Q: What does r2SCAN+rVV10 give for Br3 P1 Sr3 [No. 214] (at a temperature of 300 K)?
A: The 50% quantile of the κL-weighted phonon frequency distribution is 25 cm^-1 and the 90% quantile of the κL-weighted phonon frequency distribution is 83 cm^-1.

Q: What does r²SCAN give for In1 Ir1 La4 [No. 15]?
A: The EFG Vzz (Ir) is 40.5 ×10²¹ V/m², the (Vxx − Vyy)/Vzz at the Ir site is 0.24, the unsigned quadrupole coupling constant (QCC) of Ir is 798 MHz and the position of the highest-frequency peak in the iridium NQR spectrum is 403 MHz.